First-principles data

When MgFeSnO4 (Imma) is calculated with r2SCAN+U, the distance to the next valence band of its spin is 0.00 eV.
We ran r²SCAN on NbFeKSe3 (P21/m) and found that its distance to the next valence band of its spin is 0.25 eV.
When MnGeOSe (P21/c) is calculated with r²SCAN, the distance to the next valence band of its spin is 0.00 eV.
When CaRuB2O6 (R-3) is calculated with r²SCAN, the distance to the next valence band of its spin is 0.58 eV.
When Co2GeO3 (P-1) is calculated with r2SCAN+U, the distance to the next valence band of its spin is 0.34 eV.
We ran r²SCAN on IrCsO4 (I41/a) and found that its distance to the next valence band of its spin is 0.02 eV.
We ran r2SCAN+U on IrMnCuO6 (C2/c) and found that its distance to the next valence band of its spin is 0.00 eV.
We ran r²SCAN on RuBi2LiO6 (P21/c) and found that its distance to the next valence band of its spin is 0.15 eV.